Computed values

indium sesquioxide (001) (C2/m), 19.8 Å thin film
functional: r²SCAN
E_surf: 0.97 J m⁻²

Pb4Ca2Te3Se3 (Pmmm)
functional: HSE
median optical excitation energy: 3.612 eV

Ga2Co5Fe (I4/mmm), germanium dopant on a gallium site, substituted fraction x = 1/8
functional: PET-OMat-S (machine-learned potential)
ΔE_sub: 0.28 eV

PtLa2Ba (11-20) (R-3m), 4.2 Å thin film
functional: HSE
density of electronic states g(E) within roughly 0.2 eV on either side of the Fermi level: 1.196 states/eV per atom